Simulation summary

According to GGA-PBEsol, a Co-for-Pd substitution (Co(Pd)) in Heusler TiPd₂In (1 in 16) has an average DOS within approximately ±0.4 eV of the Fermi level of 0.763 states/eV per atom, a spin polarization near the Fermi level of -1.24 %, a net spin magnetisation per cell of 0.796 Bohr magnetons and a largest atomic spin magnetic moment of 0.931 Bohr magnetons.
At the GGA-PBEsol level, La₂SeS in P4/mmm shows an average DOS within approximately ±0.4 eV of the Fermi level of 0.526 states/eV per atom, a Γ-point frequency of the computational cell's topmost phonon branch of 234.3 1/cm and an energy of mixing ΔE_mix (reference states: LaS and LaSe, both in space group Fm3̄m) of 20.29 meV/atom.
At the HSE06 level, a Sn-for-In substitution (Sn(In)) (site 1 of 3) in Pt₃In₂ in P6₃/mmc (1 in 16) shows an average DOS within approximately ±0.4 eV of the Fermi level of 0.170 states/eV per atom.
According to r²SCAN, a Fe-for-Ta substitution (Fe(Ta)) in TaSi₂ in P3₂12 (1 in 9) has an average DOS within approximately ±0.4 eV of the Fermi level of 0.289 states/eV per atom.
At the HSE03 level, a neutral Sc-on-Cu antisite in ScNi4Cu in F-43m (24-atom cell) shows an average DOS within approximately ±0.4 eV of the Fermi level of 0.572 states/eV per atom.
At the r²SCAN+SOC level, a W-for-Nb substitution (W(Nb)) in Ta₂NbCN₂ in P3m1 (1 in 4) shows an average DOS within approximately ±0.4 eV of the Fermi level of 0.362 states/eV per atom.
At the LDA level, Ca₂MgZnN in P4/mmm shows an average DOS within approximately ±0.4 eV of the Fermi level of 0.582 states/eV per atom.
According to GGA-PBEsol, a neutral Al vacancy (next to 6 Al and 6 Cu) in Ag2Cu3Al2 in R3m (28-atom cell) has an average DOS within approximately ±0.4 eV of the Fermi level of 0.314 states/eV per atom.
According to HSE06, a Pd-for-Ru substitution (Pd(Ru)) in RuCoCu₂ in P4/mmm (1 in 9) has an average DOS within approximately ±0.4 eV of the Fermi level of 0.444 states/eV per atom, a spin polarization near the Fermi level of -16.62 % and a largest atomic spin magnetic moment of 2.270 Bohr magnetons.
At the r²SCAN level, Pd substituting for Ni (site 3 of 3) in WNi7 in P-6m2 (1 in 21) shows an average DOS within approximately ±0.4 eV of the Fermi level of 1.214 states/eV per atom.
According to HISS, a neutral Ti vacancy defect (Vac(Ti)) (next to 3 Cu and 5 Ru) in Ti₂Ta₂Ru₃Cu in R3m (32-atom cell) has an average DOS within approximately ±0.4 eV of the Fermi level of 0.266 states/eV per atom.
According to TPSS, a neutral Ag vacancy defect (Vac(Ag)) in AgAl in Pmmn (32-atom cell) has an average DOS within approximately ±0.4 eV of the Fermi level of 0.270 states/eV per atom.